First-principles data

Crystal; Case; Theory; Mean length of the bonds between In and the ligand's endocyclic N [angstrom]; Mean bond length ⟨In–OH⟩ [angstrom]; Mean In–O(aqua) distance [angstrom]; Number of hydrogen bonds donated to outer-sphere water molecules; Number of hydrogen bonds donated to the solute by outer-shell water molecules
aqueous [In(CH2N5)2(OH)(H2O)3]; "octahedral, singlet, ligand bound by 2 ring N; ligand, in any protonation state: 5-aminotetrazolate"; B3LYP-D4/C-PCM with 12 explicit outer waters; 2.229; 2.105; 2.263; 4; 8